Q: What does r²SCAN give for tetragonal HfMoIr$_6$ [No. 123]?
A: The volume per atom is 14.9 Å³/atom.

Q: What does r²SCAN give for hexagonal CaLaCu$_2$ [No. 194]?
A: The interband contribution to ε$_2$ at 3 eV is 8.2 and the interband contribution to ε$_2$ at 5 eV is 6.4.

Task: estimate the r²SCAN+U result for monoclinic LaU$_2$O$_6$ [No. 4].
Answer: b-axis hole mass m$_h$,b 3.5 m_0 and valence-band hole effective mass at an angle of 9° to a 39 m_0

Q: What does r²SCAN+rVV10 give for triclinic C$_{14}$H$_7$N$_4$O$_{12}$Rb [No. 2]?
A: The electric field gradient V$_{zz}$ at Rb is 3.61 ×10²¹ V/m², the asymmetry parameter of the electric field gradient at Rb is 0.44, the Rb quadrupolar coupling constant C$_Q$ (absolute value) is 11.6 MHz and the Rb NQR frequency ν$_{NQR}$ (highest line) is 6.01 MHz.

Task: estimate the r²SCAN result for tetragonal Zr$_2$Ru [No. 139].
Answer: distance between the nearest zirconium and ruthenium atoms 2.83 Å

Q: What does r²SCAN+rVV10 shifted to the HSE06 gap give for triclinic KGaBr$_6$ [No. 1]?
A: The refractive index at 589 nm at 28° to the c axis is 1.75, the real part of the refractive index at 589 nm with the electric field 28° off the b axis is 1.79 and the index of refraction at 589 nm along a principal axis tilted 43° from a is 2.41.

Q: What does r²SCAN give for monoclinic RbCdPO$_4$ [No. 11]?
A: The m$_e$* (DOS) is 0.51 m_0, the effective density of states at the conduction band edge at 300 K is 9.3e+18 per cm³, the spacing of the two lowest CBs is 2.27 eV, the hole mass is 7.1 m_0, the m$_h$* (DOS) is 11 m_0 and the effective valence band density of states (300 K) is 9.6e+20 per cm³.

Q: What does r²SCAN+rVV10 give for monoclinic Cs$_2$HgI$_4$ [No. 11]?
A: The band-gap shift per unit pressure is -201 meV/GPa, the calculated slope of E$_g$ versus the natural logarithm of volume is 2.12 eV, the calculated volume deformation potential of the minimum direct band gap is 2.12 eV and the B is 10.6 GPa.

Task: estimate the HSE result for RbAgTiCl6 [P312].
Answer: calculated smallest direct band-gap energy E$_g$,dir 2.53 eV and calculated electronic band gap E$_g$ with SOC included 2.46 eV

Q: What does r²SCAN give for ZrTi2SnC [P4/mmm]?
A: The Bader volume averaged over Zr sites is 14.8 Å^3, the Bader volume averaged over Ti sites is 11.8 Å^3, the Bader volume averaged over Sn sites is 30.1 Å^3 and the Bader volume averaged over C sites is 14.3 Å^3.

Q: What does r²SCAN give for PtAgAu [C2/m]?
A: The volume per atom is 16.6 Å³/atom.

Task: estimate the r²SCAN result for tetragonal LaNiRhSnP [No. 129].
Answer: density of states at the Fermi energy including spin-orbit interaction 0.59 per eV per atom

Q: What does r²SCAN give for monoclinic LiLa$_2$IrO$_6$ [No. 14]?
A: The stiffness matrix element C$_{44}$ is 72.1 GPa, the stiffness matrix element C$_{55}$ is 54.9 GPa, the stiffness matrix element C$_{66}$ is 62.0 GPa, the stiffness matrix element C$_{15}$ is 15.8 GPa, the stiffness matrix element C$_{25}$ is -6.6 GPa and the stiffness matrix element C$_{35}$ is -6.1 GPa.

Q: What does r²SCAN+U give for Na4FeO3 [Cc]?
A: The CB effective mass m$_e$* at 7° from the a* direction is 0.57 m_0, the electron mass parallel to the b-axis is 0.64 m_0 and the electron effective mass along a direction 7° from [001] is 0.75 m_0.

Task: estimate the r²SCAN result for the 193Ir Mössbauer spectrum of orthorhombic VRhIr$_2$ [No. 38].
Answer: mean isomer shift δ with respect to metallic iridium 0.88 mm/s

Task: estimate the r²SCAN result for tetragonal ordered YAu$_2$In$_{0.5}$Al$_{1.5}$ [No. 115].
Answer: Y 4d projected DOS at the Fermi level (states/eV per Y atom) 0.92, Au 5d projected DOS at the Fermi level (states/eV per Au atom) 0.10, In 5s projected DOS at the Fermi level (states/eV per In atom) 0.030, In 5p projected DOS at the Fermi level (states/eV per In atom) 0.32 and Al 3p projected DOS at the Fermi level (states/eV per Al atom) 0.43

Task: estimate the r²SCAN result for rhombohedral SrRh$_3$ [No. 166].
Answer: G-modulus 38.6 GPa, Young's modulus E 105 GPa, ν 0.36, density 9.01 g cm⁻³, B 127 GPa and universal anisotropy index A^U 1.9

Q: What does r²SCAN give for tetragonal Y$_3$HfPd$_{12}$ [No. 123]?
A: The interband contribution to ε$_2$ at 0.5 eV is 16, the interband contribution to ε$_2$ at 0.75 eV is 6.0, the interband contribution to ε$_2$ at 1 eV is 7.9, the interband contribution to ε$_2$ at 1.25 eV is 6.1, the interband contribution to ε$_2$ at 1.5 eV is 5.3 and the interband contribution to ε$_2$ at 2 eV is 21.

Q: What does HSE give for UIn₂NaBr₆ [#146]?
A: The highest U on-site moment magnitude within atom-centered spheres is 2.78 Bohr magnetons.

Q: What does r²SCAN give for tetragonal LaCo$_2$Ge$_2$ [No. 139]?
A: The Bader volume averaged over La sites is 20.9 Å^3, the Bader volume averaged over Co sites is 14.0 Å^3 and the Bader volume averaged over Ge sites is 18.8 Å^3.

Q: What does r²SCAN give for TlVO2F2 [P21/m]?
A: The average partial charge on thallium by Bader partitioning is 0.91 e, the average partial charge on vanadium by Bader partitioning is 2.38 e, the average partial charge on oxygen by Bader partitioning is -0.93 e and the average partial charge on fluorine by Bader partitioning is -0.71 e.

Task: estimate the r²SCAN result for orthorhombic CaZn [No. 63] (remark: metallic, and in good metals electrons carry most of the heat).
Answer: κ$_{el}$ at 300 K from the Wiedemann–Franz relation 41 W/m·K, ratio of bulk modulus to shear modulus 2.37, compressional wave velocity 4.03 km/s, transverse wave speed c$_T$ 2.09 km/s, average sound velocity 2.34 km/s, T$_{Debye}$ 235 K and minimum lattice thermal conductivity 0.52 W/m·K

Task: estimate the r²SCAN result for rhombohedral Sc$_4$PdPt$_2$ [No. 166] (remark: metallic, and in good metals electrons carry most of the heat).
Answer: ratio of bulk modulus to shear modulus 2.60, compressional wave velocity 4.64 km/s, transverse wave speed c$_T$ 2.34 km/s, average sound velocity 2.62 km/s, T$_{Debye}$ 290 K and minimum lattice thermal conductivity 0.72 W/m·K

Task: estimate the r²SCAN result for monoclinic BaPd$_2$Sn$_2$ [No. 11].
Answer: energy width ΔE of the hyperbolic window 0.00 eV and mean imaginary dielectric constant ε₂ due to interband transitions at wavelengths of 800 to 2500 nm 38